{"compound": "Ge(111), with one Cl on each top Ge atom, after adsorbing 4.8 Cl per nm²", "system": "removal of one surface atom as GeCl4(g), 1.25 nm² cell", "method": "rev-vdW-DF2//r²SCAN+rVV10", "remark": "not checked against measurements; a rebuilt layer, which a real surface needn't reach; an upper bound", "removal energy (at the easiest site found, with any ligands taken from the surface) [eV]": 1.96}